- MoZrTe8 (space group P422, tetragonal), (100) slab, 19.4 Å thick: PET-OMAD-S (machine-learned potential) surface energy 0.2 J m-2
- PtPBr (space group P3m1), sheet, 2 layers: PBE+D3(BJ) (remark: doubtful) EA 4.4 eV
- GaIn3N3As (space group Pm, monoclinic), Cd-on-In substitution (Cd_In) (next to 3 N), doped with 8.33% cadmium: DFT (r2SCAN) (remark: doubtful: the cells may differ in a second way, such as a distortion that only some of them made, so their differences needn't come from the stated change) DOS within ~0.4 eV of EF 0.092 states/eV per atom
- ordered Ga0.2Al0.8As (space group Cm, monoclinic), (010) slab, 6.0 Å thick: DFT (PBEsol) calculated lowest direct band-gap energy E_dir 0.564 eV
- B2Nb2S7O (space group Cm, monoclinic): MACE-MPA-0 (machine-learned potential) cell volume per atom 18 Å^3/atom
- body-centered cubic Sr, (311) slab, 6.5 Å thick: AM05 calculated bandgap 0.0 eV; vs experimental value: bulk Sr (phase not stated): band gap 0 eV (metallic, no gap)
- ordered Sn0.5Si0.5O2 (space group P-421m, tetragonal), (100) slab, 9.1 Å thick: HSE06@PBE EA 5.2 eV
- NaLiMn2S4 (space group Pmm2): SevenNet-l3i5 (machine-learned potential) (remark: not the ground state) formation enthalpy -0.8 eV/atom
- ordered Zr0.5Hf0.5SSe (space group P-3m1, trigonal), neutral interstitial H (H_i), cell size N_atoms = 24: DFT-LDA calculated occupied-unoccupied gap 0.000 eV
- quartz-type GeO2: PBE0@PBE calculated bandgap 5.8 eV; vs experimental value: band gap 6.6 eV (hexagonal, quartz type)
- L10 FeNi (space group P4/mmm, tetragonal), (110) slab, 10.5 Å thick: DFT (PBE) (remark: doubtful: it includes the strain energy of another functional's geometry) surface energy 2.4 J m-2
- AlB2P2As (space group Imm2), (010) surface, 3.4 Å film: DFT (PBEsol) surface energy 0.8 J m-2